Simulation summary

Compound & Theory & Remark & Result \\
\hline
glassy silicon aluminum oxynitride (Si0.62Al0.38O0.525N0.857) & r2SCAN+rVV10 & a learned potential made the glass; this method failed its lab check; its conductivities tend to be low & thermal conductivity at 100 K from Allen-Feldman theory 0.508 W m⁻¹ K⁻¹; thermal conductivity at 150 K from Allen-Feldman theory 0.805 W m⁻¹ K⁻¹; thermal conductivity at 200 K from Allen-Feldman theory 1.03 W m⁻¹ K⁻¹; thermal conductivity at 250 K from Allen-Feldman theory 1.20 W m⁻¹ K⁻¹; thermal conductivity at 400 K from Allen-Feldman theory 1.49 W m⁻¹ K⁻¹; thermal conductivity at 500 K from Allen-Feldman theory 1.59 W m⁻¹ K⁻¹ \\
glassy Te0.38Se0.35Si0.15Ge0.12 & r2SCAN+rVV10 & a learned potential made the glass; this method failed its lab check; its conductivities tend to be low & thermal conductivity at 600 K from Allen-Feldman theory 0.127 W m⁻¹ K⁻¹ \\
glassy Si0.77Al0.13La0.1O1.89 & r2SCAN+rVV10 & a learned potential made the glass; the cells have voids; this method failed its lab check; its conductivities tend to be low & thermal conductivity at 100 K from Allen-Feldman theory 0.398 W m⁻¹ K⁻¹; thermal conductivity at 150 K from Allen-Feldman theory 0.557 W m⁻¹ K⁻¹; thermal conductivity at 200 K from Allen-Feldman theory 0.671 W m⁻¹ K⁻¹; thermal conductivity at 250 K from Allen-Feldman theory 0.753 W m⁻¹ K⁻¹; thermal conductivity at 400 K from Allen-Feldman theory 0.902 W m⁻¹ K⁻¹; thermal conductivity at 500 K from Allen-Feldman theory 0.956 W m⁻¹ K⁻¹ \\
glassy Hf0.48Nb0.22La0.2Ba0.1O1.91 & r2SCAN+rVV10 & a learned potential made the glass; this method failed its lab check; its conductivities tend to be low & thermal conductivity at 100 K from Allen-Feldman theory 0.372 W m⁻¹ K⁻¹; thermal conductivity at 150 K from Allen-Feldman theory 0.495 W m⁻¹ K⁻¹; thermal conductivity at 200 K from Allen-Feldman theory 0.585 W m⁻¹ K⁻¹; thermal conductivity at 250 K from Allen-Feldman theory 0.650 W m⁻¹ K⁻¹; thermal conductivity at 400 K from Allen-Feldman theory 0.756 W m⁻¹ K⁻¹; thermal conductivity at 500 K from Allen-Feldman theory 0.789 W m⁻¹ K⁻¹ \\
glassy Te0.79Sn0.13Sb0.08 & r2SCAN+rVV10 & a learned potential made the glass; this method failed its lab check; its conductivities tend to be low & thermal conductivity at 600 K from Allen-Feldman theory 0.164 W m⁻¹ K⁻¹ \\
amorphous Al61Si39 oxide & r2SCAN+rVV10 & a learned potential made the glass; this method failed its lab check; its conductivities tend to be low & thermal conductivity at 100 K from Allen-Feldman theory 0.485 W m⁻¹ K⁻¹; thermal conductivity at 150 K from Allen-Feldman theory 0.725 W m⁻¹ K⁻¹; thermal conductivity at 200 K from Allen-Feldman theory 0.902 W m⁻¹ K⁻¹; thermal conductivity at 250 K from Allen-Feldman theory 1.03 W m⁻¹ K⁻¹; thermal conductivity at 400 K from Allen-Feldman theory 1.25 W m⁻¹ K⁻¹; thermal conductivity at 500 K from Allen-Feldman theory 1.33 W m⁻¹ K⁻¹ \\
glassy silicon-hydrogen (67 at.% Si and 33 at.% H, 1.836 g/cm3) & r2SCAN+rVV10 & a learned potential made the glass; the alloy has partly unmixed; this method failed its lab check; its conductivities tend to be low & thermal conductivity at 600 K from Allen-Feldman theory 0.510 W m⁻¹ K⁻¹ \\
glassy Bi0.61Al0.32Ge0.07O1.53 & r2SCAN+rVV10 & a learned potential made the glass; this method failed its lab check; its conductivities tend to be low & thermal conductivity at 600 K from Allen-Feldman theory 0.592 W m⁻¹ K⁻¹ \\
glassy silicon-boron-hydrogen (38 at.% Si, 37 at.% B and 25 at.% H, 2.259 g/cm3) & r2SCAN+rVV10 & a learned potential made the glass; this method failed its lab check; its conductivities tend to be low & thermal conductivity at 600 K from Allen-Feldman theory 0.673 W m⁻¹ K⁻¹ \\
glassy C0.84Si0.09O0.07 (2.307 g/cm3) & r2SCAN+rVV10 & a learned potential made the glass; this method failed its lab check; its conductivities tend to be low & thermal conductivity at 100 K from Allen-Feldman theory 0.424 W m⁻¹ K⁻¹; thermal conductivity at 150 K from Allen-Feldman theory 0.736 W m⁻¹ K⁻¹; thermal conductivity at 200 K from Allen-Feldman theory 1.02 W m⁻¹ K⁻¹; thermal conductivity at 250 K from Allen-Feldman theory 1.27 W m⁻¹ K⁻¹; thermal conductivity at 400 K from Allen-Feldman theory 1.77 W m⁻¹ K⁻¹; thermal conductivity at 500 K from Allen-Feldman theory 1.97 W m⁻¹ K⁻¹ \\
glassy Zr0.38Nb0.33Hf0.29O2.17 & r2SCAN+rVV10 & a learned potential made the glass; this method failed its lab check; its conductivities tend to be low & thermal conductivity at 100 K from Allen-Feldman theory 0.421 W m⁻¹ K⁻¹; thermal conductivity at 150 K from Allen-Feldman theory 0.595 W m⁻¹ K⁻¹; thermal conductivity at 200 K from Allen-Feldman theory 0.724 W m⁻¹ K⁻¹; thermal conductivity at 250 K from Allen-Feldman theory 0.818 W m⁻¹ K⁻¹; thermal conductivity at 400 K from Allen-Feldman theory 0.971 W m⁻¹ K⁻¹; thermal conductivity at 500 K from Allen-Feldman theory 1.02 W m⁻¹ K⁻¹ \\
glassy aluminum silicon barium oxynitride (Al0.74Si0.18Ba0.08O0.874N0.45) & r2SCAN+rVV10 & a learned potential made the glass; this method failed its lab check; its conductivities tend to be low & thermal conductivity at 100 K from Allen-Feldman theory 0.442 W m⁻¹ K⁻¹; thermal conductivity at 150 K from Allen-Feldman theory 0.694 W m⁻¹ K⁻¹; thermal conductivity at 200 K from Allen-Feldman theory 0.884 W m⁻¹ K⁻¹; thermal conductivity at 250 K from Allen-Feldman theory 1.02 W m⁻¹ K⁻¹; thermal conductivity at 400 K from Allen-Feldman theory 1.26 W m⁻¹ K⁻¹; thermal conductivity at 500 K from Allen-Feldman theory 1.34 W m⁻¹ K⁻¹ \\